First-principles data

With r²SCAN+SOC, we obtain for the (10-10) surface plane of Sr-Au-Ag-Zn compound SrAu2AgZn2 [P-3m1] (3.9 Å thick film) (remark: doubtful) a density of electronic states g(E) within roughly 0.2 eV on either side of the Fermi level of 0.216 states/eV per atom.

With PBEsol, we obtain for a neutral Ca vacancy (next to 12 Ca) in Ca4La [R-3m] (35-atom cell, Ca-rich) a defect formation energy of 1.08 eV.

Calculations on the (10-10) surface of Pb6Se5Te [P-3m1] (11.3 Å film) with r2SCAN yield a mean nearest-neighbour (NN) spacing of 2.897 Å, an extent of the slab's atomic coordinates along the surface normal of 10.01 Å and a smallest interatomic separation of 2.776 Å.

With PBEsol, we obtain for a neutral Hg vacancy (site 1 of 2) in CdHg4ZnS6 [Cm] (36-atom cell) a calculated largest energy gap near the Fermi level of 0.312 eV and a calculated energy gap between occupied and unoccupied states of 0.000 eV.